Simulation summary

At the mTASK level, CaPdO3 (space group R-3) shows a m_e* of 5.12 m0.

At the optB88-vdW level, InCd2LiTe4 (space group #121) shows a m_e* of 0.10 m0.

According to r²SCAN, CdMg2PbTeSSe2 (space group #1) has a m_e* of 0.33 m0.

At the PBEsol level, Mg3Zn2O5 (space group R-3m) shows a m_e* of 0.29 m0.